DFT results

cubic VCo3Se4 (P-43m) was studied in PET-OMat-S (machine-learned potential), where its Hill-averaged shear modulus GH equals 5.57 GPa, its Hill-averaged Young's modulus equals 15.81 GPa, its elastic stiffness c11 equals 50.27 GPa, its elastic stiffness c12 equals 23.65 GPa, its elastic stiffness c44 equals 2.82 GPa and its νH equals 0.419.
Within SevenNet-l3i5 (machine-learned potential), trigonal CrCdGaF6 (P312) is found to have a Hill-averaged shear modulus GH of 9.43 GPa, a Hill-averaged Young's modulus of 25.62 GPa, an elastic stiffness c11 of 73.60 GPa, an elastic stiffness c12 of 54.22 GPa, an elastic stiffness c13 of 22.58 GPa and an elastic stiffness c33 of 20.15 GPa.
tetragonal YPdRhGe2 (I-4m2) was studied in PET-OMat-S (machine-learned potential), where its Hill-averaged shear modulus GH equals 43.25 GPa, its Hill-averaged Young's modulus equals 115.8 GPa, its elastic stiffness c11 equals 159.3 GPa, its elastic stiffness c12 equals 80.81 GPa, its elastic stiffness c13 equals 104.5 GPa and its elastic stiffness c33 equals 195.2 GPa.
Within HSE06 hybrid DFT, orthorhombic K2AuBr2Cl2 (Cmmm) is found to have a Hill-averaged shear modulus GH of 6.13 GPa, a Hill-averaged Young's modulus of 15.63 GPa, a maximum zone-centre vibrational frequency of the computational cell of 265.5 cm-1, a formation energy referenced to the P4/mmm phases of K2AuBr4 and K2AuCl4 of -0.081 meV/atom, a νH of 0.274 and a longitudinal sound velocity vl (polycrystalline) of 2.323 km s⁻¹.
Ba2AgAs (R-3m) was studied in PET-OMat-S+D3(BJ) (machine-learned potential), where its Hill-averaged shear modulus GH equals 11.77 GPa, its Hill-averaged Young's modulus equals 29.91 GPa, its elastic stiffness c11 equals 42.31 GPa, its elastic stiffness c12 equals 13.72 GPa, its elastic stiffness c13 equals 16.49 GPa and its elastic stiffness c33 equals 24.09 GPa.
rhombohedral LiCdTeI (R3m) was studied in PET-OMat-S+D3(BJ) (machine-learned potential), where its Hill-averaged shear modulus GH equals 7.30 GPa, its Hill-averaged Young's modulus equals 19.95 GPa, its elastic stiffness c11 equals 42.76 GPa, its elastic stiffness c12 equals 23.17 GPa, its elastic stiffness c13 equals 16.96 GPa and its elastic stiffness c33 equals 30.43 GPa.
monoclinic In3Ga3Sb2P4 (Cm) was studied in PET-OMat-S+D3(BJ) (machine-learned potential), where its Hill-averaged shear modulus GH equals 30.43 GPa, its Hill-averaged Young's modulus equals 78.03 GPa, its maximum zone-centre vibrational frequency of the computational cell equals 340.5 cm-1, its formation energy referenced to the Cm phases of InGaP2 and InGaSb2 equals 40.83 meV/atom, its νH equals 0.282 and its theoretical Vickers hardness (Hv, empirical model) equals 4.595 GPa.
Within PET-OMat-S (machine-learned potential), BeAl2Te2Se2 (P1) is found to have a Hill-averaged shear modulus GH of 25.57 GPa, a Hill-averaged Young's modulus of 62.77 GPa, a maximum zone-centre vibrational frequency of the computational cell of 466.6 cm-1, a formation energy referenced to the I-4 phases of BeAl2Te4 and BeAl2Se4 of 14.80 meV/atom, a νH of 0.228 and a longitudinal sound velocity vl (polycrystalline) of 4.096 km s⁻¹.
Within MACE-MPA-0 (machine-learned potential), SrCaAgP (F-43m) is found to have a Hill-averaged shear modulus GH of 11.35 GPa, a Hill-averaged Young's modulus of 30.63 GPa, an elastic stiffness c11 of 70.39 GPa, an elastic stiffness c12 of 15.63 GPa, an elastic stiffness c44 of 5.69 GPa and a νH of 0.349.
Within MACE-MPA-0 (machine-learned potential), tetragonal WCu4 (I4/m) (remark: doubtful: it relaxed to a cell whose proportions differ from the given one's by over 8%) is found to have a Hill-averaged shear modulus GH of 55.55 GPa, a Hill-averaged Young's modulus of 151.0 GPa, an elastic stiffness c11 of 232.7 GPa, an elastic stiffness c12 of 140.6 GPa, an elastic stiffness c13 of 161.7 GPa and an elastic stiffness c33 of 212.1 GPa.
InGa3As2Sb2 (R3m) was studied in PET-MAD-S 1.6 (machine-learned potential), where its Hill-averaged shear modulus GH equals 31.05 GPa, its Hill-averaged Young's modulus equals 78.12 GPa, its elastic stiffness c11 equals 99.71 GPa, its elastic stiffness c12 equals 33.36 GPa, its elastic stiffness c13 equals 26.52 GPa and its elastic stiffness c33 equals 111.5 GPa.
Within PET-MAD-S 1.6 (machine-learned potential), hexagonal sodium zinc antimonide (P63/mmc) is found to have a Hill-averaged shear modulus GH of 29.26 GPa, a Hill-averaged Young's modulus of 67.78 GPa, an elastic stiffness c11 of 107.1 GPa, an elastic stiffness c12 of 30.72 GPa, an elastic stiffness c13 of 1.81 GPa and an elastic stiffness c33 of 48.41 GPa.
Within DFT (PBEsol), Cu2Hg2In2TeS5 (P1) is found to have a Hill-averaged shear modulus GH of 21.14 GPa, a Hill-averaged Young's modulus of 57.17 GPa, a maximum zone-centre vibrational frequency of the computational cell of 313.6 cm-1, a formation energy referenced to the Cm phases of CuHgInTe3 and CuHgInS3 of 14.94 meV/atom, a νH of 0.352 and a longitudinal sound velocity vl (polycrystalline) of 3.885 km s⁻¹.
Within PET-OMat-S (machine-learned potential), cubic V4FeW3 (Im-3m) is found to have a Hill-averaged shear modulus GH of 81.83 GPa, a Hill-averaged Young's modulus of 219.3 GPa, a maximum zone-centre vibrational frequency of the computational cell of 308.2 cm-1, a formation energy referenced to the Pm-3m phases of VW and VFe of 18.39 meV/atom, a νH of 0.340 and a longitudinal sound velocity vl (polycrystalline) of 5.305 km s⁻¹.
In4SnO8 (C2/m) was studied in DFT (PBEsol), where its Hill-averaged shear modulus GH equals 32.00 GPa, its Hill-averaged Young's modulus equals 81.75 GPa, its νH equals 0.278, its longitudinal sound velocity vl (polycrystalline) equals 4.061 km s⁻¹ and its transverse acoustic velocity vT in polycrystalline form equals 2.254 km s⁻¹.
Within PET-OMAD-S (machine-learned potential), orthorhombic CdHgZnSe3 (Imm2) is found to have a Hill-averaged shear modulus GH of 18.23 GPa, a Hill-averaged Young's modulus of 49.20 GPa, a νH of 0.349, a longitudinal sound velocity vl (polycrystalline) of 3.484 km s⁻¹, a transverse acoustic velocity vT in polycrystalline form of 1.678 km s⁻¹ and a Debye temperature from elastic constants of 188.8 K.
tetragonal BaPdAlSi2 (I4mm) was studied in SevenNet-l3i5 (machine-learned potential), where its Hill-averaged shear modulus GH equals 28.24 GPa, its Hill-averaged Young's modulus equals 75.83 GPa, its elastic stiffness c11 equals 113.9 GPa, its elastic stiffness c12 equals 51.65 GPa, its elastic stiffness c13 equals 66.75 GPa and its elastic stiffness c33 equals 129.2 GPa.
Within PET-OMat-S (machine-learned potential), tetragonal Fe2CoNiPd4P4 (I-42m) is found to have a Hill-averaged shear modulus GH of 56.73 GPa, a Hill-averaged Young's modulus of 154.0 GPa, a maximum zone-centre vibrational frequency of the computational cell of 449.4 cm-1, a formation energy referenced to the P-4m2 phases of FeCoPd2P2 and FeNiPd2P2 of -6.209 meV/atom, a νH of 0.357 and a longitudinal sound velocity vl (polycrystalline) of 5.502 km s⁻¹.
Within DFT-LDA, SrCa2F6 (P-31m) is found to have a Hill-averaged shear modulus GH of 23.80 GPa, a Hill-averaged Young's modulus of 63.11 GPa, an elastic stiffness c11 of 117.0 GPa, an elastic stiffness c12 of 63.42 GPa and an elastic stiffness c13 of 53.71 GPa.
In5P2As2Sb (I-4m2) was studied in DFT (PBEsol), where its Hill-averaged shear modulus GH equals 26.26 GPa, its Hill-averaged Young's modulus equals 68.17 GPa, its elastic stiffness c11 equals 96.91 GPa, its elastic stiffness c12 equals 28.17 GPa, its elastic stiffness c13 equals 44.52 GPa and its elastic stiffness c33 equals 77.89 GPa.
Within PET-OMat-S (machine-learned potential), orthorhombic Li2Cu3Ni3 (Fmmm) is found to have a Hill-averaged shear modulus GH of 46.75 GPa, a Hill-averaged Young's modulus of 123.8 GPa, a maximum zone-centre vibrational frequency of the computational cell of 444.2 cm-1, a νH of 0.324, a longitudinal sound velocity vl (polycrystalline) of 5.050 km s⁻¹ and a transverse acoustic velocity vT in polycrystalline form of 2.578 km s⁻¹.
Within SevenNet-0+D3(BJ) (machine-learned potential), monoclinic BaMgPO4F (C2/c) is found to have a Hill-averaged shear modulus GH of 28.04 GPa, a Hill-averaged Young's modulus of 76.05 GPa, a νH of 0.356, a longitudinal sound velocity vl (polycrystalline) of 5.441 km s⁻¹, a transverse acoustic velocity vT in polycrystalline form of 2.572 km s⁻¹ and a Debye temperature from elastic constants of 361.9 K.
monoclinic Fr2Na3I5 (C2/m) was studied in r2SCAN meta-GGA, where its Hill-averaged shear modulus GH equals 5.71 GPa, its Hill-averaged Young's modulus equals 14.87 GPa, its νH equals 0.301, its longitudinal sound velocity vl (polycrystalline) equals 2.175 km s⁻¹, its transverse acoustic velocity vT in polycrystalline form equals 1.161 km s⁻¹ and its Debye temperature from elastic constants equals 108.5 K.
monoclinic Ca4SeSF4 (C2/m) was studied in SevenNet-0 (machine-learned potential), where its Hill-averaged shear modulus GH equals 30.28 GPa, its Hill-averaged Young's modulus equals 77.83 GPa, its maximum zone-centre vibrational frequency of the computational cell equals 305.7 cm-1, its formation energy referenced to the P-3m1 phases of Ca2SF2 and Ca2SeF2 equals 4.030 meV/atom, its νH equals 0.285 and its longitudinal sound velocity vl (polycrystalline) equals 5.671 km s⁻¹.